Si(001)-(2×1)-Cl surface with SB steps (rebonded), reaction GeH4(g) + Cl* → GeH3* + HCl(g) (exchange with a surface group; the two bonds swap partners) at a surface Si atom that is rebonded to a step, 4.73 nm² cell by r2SCAN+rVV10 -> transition-state interatomic distance of the Ge–Si bond made in the reaction 2.66 Å, transition-state interatomic distance of the H–Cl bond made in the reaction 1.85 Å, d(Ge–H) at the TS (bond cleaved) 1.78 Å, d(Si–Cl) at the TS (bond cleaved) 2.89 Å, lower bound on the imaginary vibrational wavenumber of the transition state 508 cm-1
hydroxylated m-HfO<sub>2</sub>(-111) surface (OH coverage: 2.3 nm⁻² terminal, 2.3 nm⁻² bridging), band of the symmetric C-H stretch of CH3 bonded to O (3 modes per cell) at the reacting site after the step O-H* + Hf(OMe)4 → O-Hf(OMe)3* + MeOH, 1.3 nm² cell by DFT (PBEsol) (remark: the product may have lower forms) -> d<sub>avg</sub> of the bonds involved in the stretching mode 1.106 Å
electron-attachment-induced cleavage of vapor-phase TeS<sub>2</sub> into neutral TeS and the atomic sulfur anion by B2GP-PLYP-D3(BJ)//ωB97X-D3(BJ) (remark: not checked against measurements) -> thermodynamic energy threshold E<sub>thr</sub> at 0 K 0.54 eV
fluorine interstitial (F_i) in a-In-Ga-Zn-O with In:Ga:Zn = 3:1:2, at a site where it rests at charge -1 as a fluoride ion, with F bonded to Zn at 1.93 Å, Zn at 2.09 Å, Zn at 2.16 Å, Fermi level at the conduction band minimum, against ½F2 by HISS (remark: a learned potential made the glass; not checked against measurements; one site in one model; includes a lasting rearrangement of the glass) -> formation energy in charge state -1 -4.02 eV
the gas-phase reaction Hf(CH3O)(MeCp)2(CH3) + SiH(NH2)3 → HfH(CH3O)(MeCp)2 + Si(CH3)(NH2)3, second reactant: a molecular model of a hydride on nitride; surface modeled: silicon nitride by PBE0-D3(BJ)//ωB97X-D3(BJ) (remark: not checked against measurements) -> ΔH‡ (298 K, singlet path, vs. separated reactants) 79.7 kJ/mol
the reaction Mo((CH3)3CN)2(C2H5)Cl* + H* → Mo((CH3)3CN)2Cl* + C2H6* on Mo(110) by harmonic transition-state theory on RPBE//rev-vdW-DF2 (remark: a bond is so stretched that an adsorbate may be little more than its pieces; the barrier may be far too high, as the path may not begin at the reactant's lowest pose) -> log10 of the forward rate coefficient in s⁻¹ per surface site at 200 °C, for unit coverages of the reactants -2.7, log10 of the forward rate coefficient in s⁻¹ per surface site at 300 °C, for unit coverages of the reactants 0.0, log10 of the forward rate coefficient in s⁻¹ per surface site at 400 °C, for unit coverages of the reactants 1.9
gas-phase ligand-exchange reaction WO2Cl2 + AlH3 → WH(O)2Cl + AlH2Cl by ωB97X-D3(BJ) -> entropy of the singlet transition state for step 2 of 2 relative to the separated reactants at 298 K and 1 bar -153.2 J/(mol K), zero-point correction to the barrier measured from the separated reactants for step 2 of 2 on the singlet pathway 12.9 kJ/mol
the reaction Ir(CH2CHCH2)2* + H* → Ir(CH2CHCH2)* + CH3CHCH2* on Si-terminated IrSi(011) (axes b < a < c) by RPBE//rev-vdW-DF2 (remark: this method puts whole depositions too far uphill) -> reaction energy with each species adsorbed separately -0.69 eV
HfZrO4 in Pc, Fe migration by the interstitial mechanism, an ordered alloy, path: the lowest for long-range travel along one line, charge +3 by hybrid DFT (HSE06) (remark: a change of spin could lower the barrier; a rival form or path lies close; the supercell may bias an open shell's anisotropy; not checked against measurements) -> strain derivative of the migration barrier for biaxial strain in the (001) plane (tensile positive) 66 meV/%, dE_m/dε (uniaxial stress ∥ [100], tensile ε > 0) 57 meV/%
a-InGaZnO<sub>4</sub> obtained at a quenching rate of 3 K ps⁻¹, O atom (bonded to 2 Ga and 1 Zn; to 1 In, 2 Ga and 1 Zn without the defect; 2.56 Å from the defect) at an O vacancy (charge +2; the missing O was bonded to 1 Ga and 2 Zn; nearest metals Ga at 2.0 Å, Zn at 2.1 Å, Zn at 2.7 Å, Ga at 3.1 Å and Ga at 3.1 Å) by DFT (r2SCAN) (remark: such values missed their lab check; a learned potential made the glass; the structure isn't a minimum in HSE06; includes a lasting rearrangement of the glass) -> ¹⁷O C_Q 6.09 MHz, asymmetry η<sub>Q</sub> of the quadrupole coupling tensor 0.37
amorphous SiO2 with 4.1 OH per nm², reaction O-H* + Ru(dmpd)2 → O-Ru(dmpd)* + Hdmpd (Ru(dmpd)2 = bis(2,4-dimethylpentadienyl)ruthenium) at a full inhibitor layer of bis(dimethylamino)dimethylsilane (bound by SiMe2(NMe2)2 + H* → SiC4H12N* + C2H7N; 2.1 per nm²), less one molecule per cell,, 1.45 nm² cell, gas at 10 Pa by transition-state theory on optB88-vdW//r2SCAN+rVV10 (remark: not checked against measurements; one patch of a glass that a learned potential made; the reference layer relaxed to a lower form; the slab has a lower form; with estimated vibrations) -> E<sub>a</sub>(from adsorbed state, 250 °C) in the Arrhenius rate law 1.21 eV, log k (base 10, k in s⁻¹) for the surface reaction from the adsorbed state at 250 °C 2.2, log10 k<sub>r</sub> (reverse reaction, k<sub>r</sub> in s⁻¹) at 250 °C 4.0, Arrhenius activation energy of the gaseous product's desorption step, 250 °C 1.47 eV, decadic logarithm of the rate constant for release of the gaseous product from the surface in s⁻¹ at 250 °C 5.5, log10 of the reactive sticking probability at 250 °C -7.4
Ba<sub>2</sub>BiSb<sub>2</sub> in No. 71, r2SCAN structure, axes a < b < c by LAK + Boltzmann transport with a constant mean free path (remark: not checked against measurements; without dispersion, so weakly bound layers or chains may lie too far apart) -> Δρ<sub>⊥</sub>/ρ<sub>0</sub> (orbital, averaged over three axes, Bλ = 100 T·nm) 2.3 %, Δρ<sub>⊥</sub>/ρ<sub>0</sub> (orbital, averaged over three axes, Bλ = 1000 T·nm) 50 %, orbital magnetoresistance with field parallel to current (average of three axes, B times mean free path = 100 T nm) 1.3 %, orbital magnetoresistance with field parallel to current (average of three axes, B times mean free path = 1000 T nm) 28 %